{"formula": "In2GaSb3", "sg": "P3m1", "case": "(11-20) surface, 6.8 Å film", "xc": "PBEsol", "surface energy [J/m²]": 0.48}
{"formula": "beta-Si3N4", "sg": "P63/m", "case": "(0001) face, slab thickness = 4.4 Å", "xc": "CHGNet 0.3.0+D3(BJ) (machine-learned potential)", "surface energy [J/m²]": 2.63, "measured": "Si3N4 (phase not stated): mean surface energy 1.8 J/m² (clean powder surface)"}
{"formula": "orthorhombic Al2Ga2InAs5", "sg": "Imm2", "case": "(010) face, slab thickness = 4.0 Å", "xc": "LDA", "surface energy [J/m²]": 0.67}
{"formula": "tetragonal Au4Ti", "sg": "I4/m", "case": "(110) face, slab thickness = 4.6 Å", "xc": "PBEsol", "surface energy [J/m²]": 1.36}
{"formula": "NiCuAl", "sg": "I4mm", "case": "(100) surface, 4.4 Å film", "xc": "PBEsol", "surface energy [J/m²]": 2.20}
{"formula": "orthorhombic MgLiN", "case": "(001) face, slab thickness = 5.0 Å", "xc": "PBEsol", "surface energy [J/m²]": 1.87}
{"formula": "CuGaS2", "sg": "Pmn21", "case": "(100) surface, 3.8 Å film", "xc": "r2SCAN+D3(BJ)-ATM", "surface energy [J/m²]": 0.46}
{"formula": "rhombohedral Ni3Fe2", "sg": "R-3m", "case": "(10-11) face, slab thickness = 6.4 Å", "xc": "PBEsol", "surface energy [J/m²]": 2.78}
{"formula": "hexagonal NbTa2N3", "sg": "P-62m", "case": "(10-10) face, slab thickness = 4.5 Å", "xc": "PET-OMat-S (machine-learned potential)", "surface energy [J/m²]": 2.78}
{"formula": "tetragonal Al2GaAs3", "sg": "I-4m2", "case": "(100) face, slab thickness = 6.0 Å", "xc": "PBE+D3(BJ)", "remark": "doubtful: it includes the strain energy of another functional's geometry", "surface energy [J/m²]": 0.99}
{"formula": "FeSi-type RuSi", "case": "(001) face, slab thickness = 4.7 Å", "xc": "LDA", "remark": "doubtful: it includes the strain energy of another functional's geometry", "surface energy [J/m²]": 2.41}
{"formula": "fcc La", "sg": "Fm-3m", "case": "(001) face, slab thickness = 20.4 Å", "xc": "PBE", "remark": "doubtful: it includes the strain energy of another functional's geometry", "surface energy [J/m²]": 0.75}